DFT results

| crystal | case | functional | remark | result |
|---|---|---|---|---|
| a-InGaZnO (In:Ga:Zn = 1:3:6) | O atom (bonded to 1 Ga and 2 Zn; 3.47 Å from the defect) at an O vacancy with one H 4.0 Å away (charge -1; as H on metal; the missing O was bonded to 2 Ga and 2 Zn; the metals nearest to the vacant site are Ga at 1.3 Å, Zn at 1.8 Å, Zn at 2.0 Å, Zn at 3.1 Å and Ga at 3.6 Å) | r2SCAN meta-GGA | not checked against measurements; a learned potential made the glass; metals trap two of the electrons, and in HSE06 such forms are almost never as stable as charge +1; includes a lasting rearrangement of the glass; without the cell's charged background, about 0.2 eV higher per unit of positive charge; with the core hole its sign may differ | initial-state O 1s binding-energy shift (relative to its element's mean in the defect-free film) -0.84 eV; initial-state O 1s binding-energy shift (relative to the same atom without the defect) -0.58 eV |
| dimerized Si(100) slab (2×1 reconstruction, one terminal H per dimer atom) | band of the Hf-N stretch of N bonded to two C and Hf (mixed with the rock of CH3 bonded to N; symmetric N-C stretch of CH3 bonded to N; 2 modes per cell) at the reacting site after the step Si-H* + HfCp(NMe2)3 → Si-Hf(C5H5)(NMe2)2* + HNMe2, supercell cross-section 1.2 nm² | r²SCAN+rVV10 | the product may have lower forms | harmonic wavenumber of the band's lowest mode 538 cm-1; harmonic wavenumber of the band's highest mode 545 cm-1 |
| rock salt MgO | Va_Mg-N_O complex, charge 0, spin 1/2, about Cs symmetry, nucleus: Mg with 5 O at 1.96 to 2.14 Å and 1 N at 2.10 Å, 2.1 Å from the atom with the most spin | r²SCAN on HSE06 geometries | this charge is never the stable one; the isotropic part lacks core polarization | isotropic ²⁵Mg hyperfine coupling a 4.44 MHz; axial ²⁵Mg hyperfine coupling b (A∥ = a + 2b) -1.27 MHz |
| a single In adatom on bare Ge(100), with buckled dimers (p(2×2)) | - | r²SCAN+rVV10 | this method missed its lab check on metal adatoms; may depend on the cell and k-mesh | adsorption energy from the free atom (negative if bound) -2.516 eV |